Calculated properties

compound & space group & system & theory & result \\
\hline
L12 Pt$_{3}$Sn & Pm-3m, cubic & (111) facet, film 6.9 angstroms in thickness & r²SCAN & density of states within about 0.2 eV of the Fermi level 0.821 states/eV per atom \\
IrPt3B8 & Fmm2 & - & GGA-PBEsol & formation energy 0.1 eV per atom \\
tetragonal TaPd$_{6}$Bi & P4/mmm, tetragonal & neutral tantalum vacancy, 32 atoms per supercell, pure elements as reference & r²SCAN & formation energy 1.6 eV \\
monoclinic Pd$_{2}$Au$_{2}$Ag$_{3}$ & C2/m, monoclinic & (110) facet, film 7.3 angstroms in thickness & r2SCAN+SOC & theoretical band gap 0.0 eV \\